When Nb3 O6 Ti1 [P6322, No. 182] is calculated with DFT-r2SCAN, the ΔE_f is -2.74 eV/atom. We ran r2SCAN+rVV10 on PbGeS2 [P21/c] and found that its bulk elastic modulus is 40 GPa. We ran DFT-PBEsol on Ga1 Hf1 Ir2 [Fm-3m, No. 225] and found that its theoretical electronic band gap is 0.00 eV. We ran Boltzmann equation in PET-MAD, on a structure that the potential relaxed and DFT didn't, with Ga's mass set to 92.9 on GaAlO3 [C2/m] (temperature: 300, mass of: Ga, mass: 92.9) and found that its wave-like tunneling fraction of κ_L at 300 K from the Boltzmann transport equation with a machine learning potential and one element's atomic mass altered is 2.47 %, its Γ_4ph/Γ_total of heat-carrying modes (300 K, MLIP-based BTE, modified mass for one element) is 4.7 %, its mean free path Λ_50 at which the normalized cumulative κ_lat reaches 0.5 (BTE with an ML potential, one element's mass modified, T = 300 K) is 70.5 nm, its κ_lat(300 K) along the a axis from the BTE with MLIP force constants and mass substitution on one element is 12.22 W/mK, its lattice thermal conductivity along the b axis at 300 K from the Boltzmann transport equation using a machine-learning potential with the atomic mass of one element changed is 22.93 W/mK and its c-axis κ_L at 300 K (MLIP, phonon BTE, one element's mass modified) is 18.75 W/mK. We ran vdW-DF3-opt2 on BaCuInS3 [Cmcm] and found that its magnetization M is 0.00 μB per atom. We ran DFT-PBEsol on Co1 Ni4 Si8 Zn2 [I4/mmm, No. 139] and found that its bulk elastic modulus is 158 GPa. When Hf4MoN2 [I4/mmm] is calculated with DFT-PBEsol, the theoretical electronic band gap is 0.00 eV. When Cd2 Mg1 Sb4 Zn1 [Pc, No. 7] (temperature: 300) is calculated with DFT-r2SCAN, the largest eigenvalue of κ_lat (r2SCAN, phonon BTE, T = 300 K) is 1.37 W/mK, the Tr(κ_L)/3 of the isotopically pure material at 300 K (BTE, r2SCAN functional) is 1.21 W/mK, the r2SCAN BTE 4ph share of heat-carrying phonon scattering at T = 300 K is 10.3 %, the phonon mean free path at 50% cumulative lattice thermal conductivity at 300 K (BTE, r2SCAN) is 88.0 nm, the lattice thermal conductivity along the a axis at 300 K from the Boltzmann transport equation with r2SCAN is 1.11 W/mK and the lattice thermal cond. κ_latt ∥ b (T = 300 K, r2SCAN, Boltzmann eq.) is 1.16 W/mK. When Ga1 S1 Te1 Tl1 [Fmmm, No. 69] (temperature: 900, bands: hse06, doping: 19) is calculated with Boltzmann transport at a constant relaxation time (r2SCAN's bands fitted to HSE06's, with spin-orbit coupling), the Seebeck coefficient at 900 K and an electron concentration of 10¹⁹ cm⁻³ in the constant relaxation time approximation is -345 μV K⁻¹, the electron conductivity effective mass at 900 K and a carrier concentration of 10¹⁹ cm⁻³ is 0.43 m_e, the electron Fermi-surface complexity factor (carrier density 10¹⁹ cm⁻³, T = 900 K) is 1.7, the doping-optimized n-type power factor at 900 K for a 10 fs scattering time is 26.7 μW/(cm K²), the maximum n-type power factor along the best axis at 900 K (τ = 10 fs) is 49.1 μW/(cm K²) and the n-type power factor anisotropy at 900 K (best-axis peak over worst-axis value at the same doping) is 7.5. We ran Boltzmann equation in r2SCAN+rVV10 on Bi3 Sb13 Zn8 [P1, No. 1] (temperature: 300) and found that its BTE-calculated mean phonon thermal conductivity κ_ph at 300 K using the r²SCAN functional is 4.34 W/mK, its lattice contribution to the thermal conductivity along the least conducting axis at 300 K, calculated by solving the BTE with the r²SCAN functional is 3.64 W/mK, its ratio of largest to smallest principal lattice thermal conductivity at 300 K from the phonon Boltzmann equation at the r²SCAN level is 1.31, its average phonon linewidth-to-frequency ratio at 300 K from the Boltzmann transport equation with r2SCAN is 1.11 % and its r2SCAN BTE coherent share of κ_lat at 300 K is 1.69 %. When Bi1 In1 Si2 Te6 [P312, No. 149] is calculated with r2SCAN+rVV10, the V/N is 32.5 A^3/atom. We ran DFT-r2SCAN on Al3 Ti2 Zn3 [Pmmm, No. 47] and found that its ΔE_f is -0.40 eV/atom. When C33 Si31 [P3m1, No. 156] is calculated with a fit to the RPA's screening (on r2SCAN's bands), the screening parameter μ is 1.42 Å⁻¹. When Ca1 Ni2 O4 [Pnma, No. 62] is calculated with r2SCAN+U, the magnetization M is 0.29 μB per atom. When O4 Se1 Te1 [Ima2, No. 46] is calculated with DFT-HSE06 (remark: without LO-TO splitting), the top zone-centre optical mode is 862 cm^-1. When Mo1 O11 Sn1 Sr1 V2 [Cc, No. 9] is calculated with DFT-r2SCAN, the magnetization M is 0.00 μB per atom. We ran r2SCAN+rVV10 on Sr3SnTe4 [R-3m] and found that its V/N is 35.9 A^3/atom. We ran DFT-PBEsol on the (10-11) Ca6 N14 Ta7 surface [R-3, No. 148] and found that its E_surf is 1.33 J/m^2. We ran Boltzmann equation in r2SCAN+U on O4 Pt1 V1 [P-421m, No. 113] and found that its coherence fraction κ_C/κ_L at 300 K (r2SCAN+U, BTE) is 0.88 % and its r2SCAN+U BTE mode-averaged phonon linewidth normalized by frequency at 300 K is 0.91 %. When Al2 Br4 Cl2 F4 H14 O14 Zn7 [P-1, No. 2] is calculated with r2SCAN+rVV10, the ΔE_f is -1.56 eV/atom. We ran DFT (LDA) on the (110) orthorhombic molybdenum hemicarbide surface and found that its E_surf is 3.37 J/m^2. When Ca3Ti2O7 [Pbcn] is calculated with DFT-r2SCAN, the V/N is 11.9 A^3/atom. We ran r2SCAN, for the best-conducting or the mean polarisation on Co13 Ti16 [I-43m, No. 217] and found that its lowest plasmon energy for the electric field along the most conductive direction or averaged over directions is 10.83 eV. We ran r2SCAN's bands fitted to HSE06's (with spin-orbit coupling) on Mo1 Te4 W1 [Cm, No. 8] (temperature: 600, bands: hse06, carriers: holes, doping: 19) and found that its E_g of the adopted band structure in HSE06 with spin-orbit interaction is 1.12 eV. When SiC (carborundum) [R-3m, No. 166] (temperature: 300) is calculated with DFT-r2SCAN, the largest eigenvalue of κ_lat (r2SCAN, phonon BTE, T = 300 K) is 48.24 W/mK, the Tr(κ_L)/3 of the isotopically pure material at 300 K (BTE, r2SCAN functional) is 30.95 W/mK, the r2SCAN BTE 4ph share of heat-carrying phonon scattering at T = 300 K is 34.2 %, the phonon mean free path at 50% cumulative lattice thermal conductivity at 300 K (BTE, r2SCAN) is 51.3 nm, the lattice thermal conductivity along the a axis at 300 K from the Boltzmann transport equation with r2SCAN is 21.93 W/mK and the lattice thermal cond. κ_latt ∥ b (T = 300 K, r2SCAN, Boltzmann eq.) is 21.93 W/mK. Experimentally, SiC (6H, P63mc) has a thermal conductivity of 4.9 W/(cm K) (in the basal plane, 298 K). When cristobalite-type boron orthophosphate [I-4, No. 82] is calculated with r2SCAN+rVV10, the crystal density is 2.85 g/cm^3, the decomposition energy ΔE_d (compound minus competing phases) is -182 meV per atom and the cohesive energy per atom is 6.06 eV/atom. Measurements on it find a density of 2.81 g/cm³. When Ni3GaTeSe [P63mc] is calculated with DFT-r2SCAN, the rigidity modulus is 23 GPa and the Young's modulus is 59 GPa. We ran DFT-r2SCAN on Cu2 Li1 Mn5 Te8 [P-4m2, No. 115] and found that its magnetization M is 1.38 μB per atom. When the (211) Nb1 Ru2 Ti1 surface [Fm-3m, No. 225] is calculated with DFT-PBEsol, the E_surf is 2.59 J/m^2. When NaAl4W3Re4O27 [Pc] is calculated with DFT-r2SCAN, the bulk elastic modulus is 138 GPa. We ran rev-vdW-DF2 on Ba1 Bi1 Cd2 Sb1 [Pnma, No. 62] and found that its ΔE_f is -0.47 eV/atom. We ran DFT-r2SCAN on the (100) rock-salt cerium monosulfide surface and found that its E_surf is 0.74 J/m^2.